With PBEsol + non-self-consistent spin-orbit coupling on rescaled r²SCAN geometries, we obtain for a free-standing 2.92 nm thick (111) film of tantalum nitride [No. 225] (23 atomic layers, both faces Ta-terminated, 300 K, current along [1-21]) (remark: not checked against measurements) a ballistic conductance per unit width at E − E_F = -0.2 eV of 31.9 G₀/nm, a ballistic conductance per unit width at E − E_F = -0.1 eV of 32.1 G₀/nm, a ballistic conductance per unit width at E − E_F = +0.1 eV of 32.7 G₀/nm and a ballistic conductance per unit width at E − E_F = +0.2 eV of 34.7 G₀/nm.
With hybrid DFT (HSE06), we obtain for V_In–3H complex near the interface of a-HfO2 on a-In2O3 (3.0 Å into the amorphous In2O3 from interface 1) (remark: one site in one model; includes a wider rearrangement of the stack; an unsure charge correction; not checked against measurements) a ΔE of the passivation reaction with H2 molecules as reference, E_F = midgap of a-In2O3 (ΔE < 0 exothermic) of -7.66 eV.
Calculations on a defect pair of a tin atom occupying a gallium lattice site and a copper atom occupying a gallium lattice site (Sn_Ga–Cu_Ga) in zinc-blende gallium arsenide (in its lowest form at each charge) with hybrid DFT (HSE06) yield a lowest principal elastic dipole moment at charge -1 and E_F = E_v (positive sign: defect expands the lattice) of 2.6 eV, a middle of the three eigenvalues of the elastic dipole P, charge state q = -1, Fermi level pinned at the VBM, P > 0 for expansion of 2.7 eV and a maximum eigenvalue of the elastic dipole tensor P_ij for q = -1 and E_F = E_VBM (positive = expansive) of 3.0 eV.
Calculations on a defect pair of a magnesium atom occupying an aluminum lattice site and a carbon atom occupying a nitrogen lattice site (Mg_Al–C_N) in wurtzite aluminum nitride [No. 186] (charge -1, spin 1/2, about C3v symmetry, nucleus: Al with 4 N at 1.90 to 1.93 Å, 2.82 Å from the atom with the most spin) with hybrid DFT (HSE06) (remark: the isotropic part lacks core polarization) yield a smallest-magnitude principal value of the ²⁷Al hyperfine tensor of -2.31 MHz, a principal ²⁷Al hyperfine coupling of second-largest magnitude of -3.82 MHz and a largest-magnitude principal value of the ²⁷Al hyperfine tensor of -3.82 MHz.
With RPBE, we obtain for one Mo adatom on the Al(111) surface biaxially compressed by 1.5% (remark: the same calculation in r2SCAN+rVV10 missed its lab check on metal adatoms; functionals disagree on its spin) an atomic adsorption energy with respect to the isolated atom (negative means binding) of -2.632 eV.
Calculations on an O atom (bonded to 1 In and 3 Zn; 2.96 Å from the defect) at an O vacancy (charge 0; the missing O was bonded to 2 In and 2 Zn; nearest metals In at 1.8 Å, Zn at 1.8 Å, Zn at 2.5 Å, In at 2.7 Å and Zn at 3.1 Å) in amorphous In-Zn oxide (In:Zn = 1:2) with DFT (r2SCAN) (remark: such values missed their lab check; a learned potential made the glass) yield an electric quadrupole coupling constant C_Q of the O-17 nucleus of -3.54 MHz and a quadrupole asymmetry parameter η of 0.43.
With r²SCAN ΔSCF, we obtain for a defect pair of an yttrium atom occupying a zirconium lattice site and a carbon atom occupying an oxygen lattice site (Y_Zr–C_O) in monoclinic zirconia [No. 14] (charge +3, on the O site with 3 Zr at 2.05 to 2.16 Å, atom: C with 2 O at 1.30 to 1.33 Å and 2 Zr at 2.45 to 2.62 Å, part of the defect) (remark: such values missed their lab check; less sure, as charge may have moved towards the hole) a C 1s core-level shift with respect to the carbon interstitial in the +4 charge state of -3.26 eV and a C 1s XPS shift due to final-state effects (referenced to interstitial carbon in the +4 charge state) of -0.48 eV.
With rev-vdW-DF2//r²SCAN+rVV10, we obtain for the reaction Ni* + 2 F* + TMEDA(g) → Ni vacancy + NiF2(TMEDA)(g) (TMEDA = tetramethylethylenediamine) at a top Ni atom (originally bonded to 5 F) on NiF2(110) (1.20 nm² cell) (remark: not checked against measurements; another spin state is close in energy) a ΔE_overall per atom removed of 2.23 eV.
With r²SCAN+rVV10//rev-vdW-DF2, we obtain for the reaction CCCH2CH2CH(O)CO* → CCCH2CH2CH(C)O* + O* on Ir(100) (remark: not checked against measurements) a reaction energy relative to isolated adsorbed species, without coadsorbate interactions of 0.11 eV.
With r²SCAN+rVV10, we obtain for a wurtzite AlN(0001) capacitor with shorted TaC(110) electrodes (8 cation planes thick, rock-salt TaC strained to fit the film, abrupt single-domain model) (remark: not checked against measurements) an avg. out-of-plane polar cation–anion offset (bulk) of 0.59 Å.
Calculations on a sodium atom occupying a silicon lattice site (Na_Si) in silicon carbodiimide nitride [No. 41] with DD-RSH-CAM yield a nearest-neighbour Na–N distance, charge state -2 of 2.22 Å, a Na displacement from the ideal lattice site, charge state -2 of 0.85 Å, a nearest-neighbour Na–N distance, charge state -3 of 2.22 Å and a Na displacement from the ideal lattice site, charge state -3 of 0.68 Å.
With PBE0-D3(BJ) on r²SCAN+rVV10 geometries, we obtain for the reaction W-O + NH3 → W-NH2 + H-O of one molecule with one W-O bond in glassy WO3 (at one 1.94 Å bond picked for a low transition state, with the attacked W bonded to 5 O, and the leaving O to 2 W at an angle of 105° to the bond) (remark: the same calculation in r2SCAN+rVV10 missed its lab check on reaction energies; a learned potential made the glass; other bonds change too; its cells are open ones, with large voids; the search is unsure in glasses with a metal; counted from a lower form of the glass) a reaction energy relative to the gas-phase molecule and the pristine glass (negative = exothermic) of -0.96 eV.
With hybrid DFT (HSE06), we obtain for interstitial O near the interfaces of the Si(001)/SiO2/ZrO2 stack (0.9 Å into the amorphous SiO2 from interface 1, the upper (001) face of Si against SiO2, bonded to 2 Si at charge +1, bonded to 2 Si at charge -2) (remark: one site in one model; its rebonding leaves an atom further out short of a bond; the defect moves or rebonds away from this site; not converged with the cell's size; its depth differs with its charge; this method missed its lab check) an effective correlation energy U_eff at charge state -1 of -2.02 eV.
With r²SCAN-D4//ωB97X-D3(BJ), we obtain for the gas-phase conversion of GeH2(OCH3)2 to GeH(OCH3)3 via protonolysis by CH3OH with release of H2 (remark: the same calculation in ωB97M-V missed its lab check on activation energies) an enthalpic barrier at 298 K from infinitely separated reactants along the singlet reaction path of 117.5 kJ/mol.
Calculations on the band of the bend of OH bonded to two Hf (the 5th highest in wavenumber of 6 such; one mode per cell) at the reacting site after the step O-H* + TaCl5 → O-TaCl4* + HCl on hydroxylated monoclinic HfO2(-111), with 2.3 terminal OH and 2.3 bridging OH per nm² (1.3 nm² cell) with rev-vdW-DF2 (remark: such values missed their lab check in r2SCAN+rVV10; the product may have lower forms; less sure, as it couples to atoms that were held) yield an ω_harm of 791 cm⁻¹.
Calculations on the reaction F* + H* → HF(g) (recombinative desorption) at the two atoms of one dimer (Si-F and Si-H) on otherwise Cl-covered Si(001)-2×1 (2.36 nm² cell) with rev-vdW-DF2//r²SCAN+rVV10 (remark: r2SCAN+rVV10 missed its lab check on barriers; the saddle may be that of another motion) yield an E_a of 2.58 eV, an E_a,rev (from adsorbed products) of 0.17 eV and an overall activation energy (maximum energy increase from any state to any later state, including desorption) of 2.92 eV.